Calculated properties

- CmI2Br (C2/m): r²SCAN+rVV10 shifted to the HSE06 gap refractive index n for 589 nm light polarised at 41° to the c axis 2.01, refractive index n_b at 589 nm 2.05, principal refractive index at 589 nm (22° from a) 2.09
- Cs2Pb2Br5F (Amm2): r²SCAN shifted to the HSE06 gap + SOC refractive index along the a axis at 589 nm 2.49, refractive index n_b at 589 nm 2.02, c-axis refractive index at 589 nm 2.41
- Na3NpHf2N6 (No. 12): r²SCAN shifted to the HSE06 gap refractive index at 589 nm normal to the ab plane 2.65, refractive index along the a axis at 589 nm 3.18, refractive index n_b at 589 nm 3.21
- BaAtF (No. 129): r²SCAN shifted to the HSE06 gap + SOC ordinary index n_o at 589 nm (E ⊥ c) 2.11, c-axis refractive index at 589 nm 2.08
- SrYCuS3 (Cmcm): r²SCAN shifted to the HSE06 gap refractive index along the a axis at 589 nm 2.57, refractive index n_b at 589 nm 2.48, c-axis refractive index at 589 nm 2.56
- AgCuHgGeS4 (No. 82): r²SCAN shifted to the HSE06 gap ordinary index n_o at 589 nm (E ⊥ c) 3.06, c-axis refractive index at 589 nm 3.07
- Ba3GeSe4 (No. 31): r²SCAN+rVV10 shifted to the HSE06 gap refractive index along the a axis at 589 nm 2.70, refractive index n_b at 589 nm 2.54, c-axis refractive index at 589 nm 2.54
- CuAlSe2 (P42/m): r²SCAN+rVV10 shifted to the HSE06 gap ordinary index n_o at 589 nm (E ⊥ c) 2.35, c-axis refractive index at 589 nm 2.42 [measured: CuAlSe2 (I-42d): refractive index 2.4969 (at 1500 nm, in the basal plane), refractive index 2.4852 (at 1500 nm, along c)]
- TlBiSeS (No. 160): r²SCAN+rVV10 shifted to the HSE06 gap ordinary index n_o at 589 nm (E ⊥ c) 4.84, c-axis refractive index at 589 nm 4.79
- BaLa3Cr3TiO12 (No. 47): r²SCAN+U shifted to the HSE06 gap refractive index along the a axis at 589 nm 2.31, refractive index n_b at 589 nm 2.33, c-axis refractive index at 589 nm 2.35
- Na3TeCl7 (Cm): r²SCAN shifted to the HSE06 gap + SOC refractive index n for 589 nm light polarised at 25° to the c axis 1.95, principal refractive index at 589 nm (14° from a) 1.97, refractive index n_b at 589 nm 2.01
- α-FeMoO4 (C2/m): r²SCAN+U shifted to the HSE06 gap refractive index n_b at 589 nm 2.66, c-axis refractive index at 589 nm 2.69, refractive index along a* (λ = 589 nm) 3.07
- Mn3Fe(PO4)4 (Pm): r²SCAN+U shifted to the HSE06 gap principal refractive index at 589 nm (13° from a) 1.86, refractive index n_b at 589 nm 1.98, refractive index n for 589 nm light polarised at 14° to the c axis 1.99
- HfCl4 (No. 13): r²SCAN+rVV10 shifted to the HSE06 gap principal refractive index at 589 nm (35° from a) 1.88, refractive index n_b at 589 nm 1.90, refractive index n for 589 nm light polarised at 54° to the c axis 1.96
- RbTl2BiBr6 (No. 146): r²SCAN shifted to the HSE06 gap + SOC ordinary index n_o at 589 nm (E ⊥ c) 2.21, c-axis refractive index at 589 nm 2.17
- Ba3(BO3)2 (R-3c): r²SCAN shifted to the HSE06 gap ordinary index n_o at 589 nm (E ⊥ c) 1.80, c-axis refractive index at 589 nm 1.69 [measured: Ba3(BO3)2 (phase not stated): refractive index 1.756 (at 589 nm, least principal value), refractive index 1.768 (at 589 nm, greatest principal value)]
- Ti4O7 (No. 12): r²SCAN+U shifted to the HSE06 gap principal refractive index at 589 nm (39° from a) 2.20, refractive index n_b at 589 nm 2.27, refractive index n for 589 nm light polarised at 48° to the c axis 2.32
- Mn3Ta2O8 (I41/a): r²SCAN+U shifted to the HSE06 gap ordinary index n_o at 589 nm (E ⊥ c) 2.16, c-axis refractive index at 589 nm 2.18
- calcium-ferrite-type CaCr2O4: r²SCAN+U shifted to the HSE06 gap refractive index along the a axis at 589 nm 2.12, refractive index n_b at 589 nm 2.18, c-axis refractive index at 589 nm 2.15
- KNaEuNbO5 (P4/nmm): r²SCAN shifted to the HSE06 gap ordinary index n_o at 589 nm (E ⊥ c) 1.87, c-axis refractive index at 589 nm 1.83
- Cs2WS4 (Pnma): r²SCAN+rVV10 shifted to the HSE06 gap refractive index along the a axis at 589 nm 2.30, refractive index n_b at 589 nm 2.32, c-axis refractive index at 589 nm 2.32
- ZnO (No. 108): r²SCAN shifted to the HSE06 gap ordinary index n_o at 589 nm (E ⊥ c) 1.94, c-axis refractive index at 589 nm 1.98 [measured: ZnO (wurtzite, P63mc): refractive index 2 (single crystal, at 600 nm, in the basal plane); ZnO (zincite, P63mc): refractive index 2.02 (at 589 nm, along c)]
- C11H12OS2 (No. 2): r²SCAN+rVV10 shifted to the HSE06 gap refractive index (589 nm, nearly ⊥ bc plane) 1.72, refractive index n at 7° from [010] (λ = 589 nm) 1.90, refractive index (589 nm, nearly ⊥ ab plane) 2.03
- C7H6N2O2S (No. 33): r²SCAN+rVV10 shifted to the HSE06 gap refractive index along the a axis at 589 nm 1.94, refractive index n_b at 589 nm 1.93, c-axis refractive index at 589 nm 2.05